Simulation summary

Task: estimate the r2SCAN on r2SCAN+rVV10 geometries result for a Ti atom (bonded to 4 O, and to Ni of the surface) of intact adsorbed Ti(OMe)4 on bare NiAl(110) (coverage 1.08 per nm²).
Answer: net Bader charge of the titanium atom in the ground state 1.97 e, Bader charge on core-ionised Ti, counting the hole's positive charge 1.60 e and Bader electrons gained by the adsorbate upon core-hole creation (overestimates the charge transfer) 1.20

Q: What does r2SCAN+rVV10 give for the reaction O-Hf(MeCp)2(OMe)* + H2O → O-Hf(MeCp)(OH)(OMe)* + MeCpH (co-reactant's ligand exchange; following O-H* + Hf(MeCp)2Me(OMe) → O-Hf(MeCp)2(OMe)* + CH4; the grafted Hf is bonded to one O of the surface) on silanol-terminated SiO2(101) in the α-cristobalite structure, αOH = 4.9 OH/nm² (single silanols only) (lateral cell area of 1.63 nm²)?
A: The formed Hf-O bond length in the final state (FS) is 1.93 angstrom.

Q: What does r2SCAN+rVV10//PBE0-D3(BJ) give for the gas-phase reaction MoCl5 → MoCl4 + Cl?
A: The enthalpy of reaction at 298 K is 208.2 kJ mol⁻¹.

Task: estimate the r²SCAN result for Pd/Si-terminated Fe2P-type Pd2Si(0001) roughened by a half-monolayer strip of its own atoms between two straight steps (cut with its top layer 1.75 Å above the next (Pd/Si) layer, termination variant 1, steps about 11.2 Å apart, 145 Å² surface cell) (remark: not checked against measurements).
Answer: k∥-conserving fraction of electron reflection 0.40 and electron interband reflection coefficient 0.44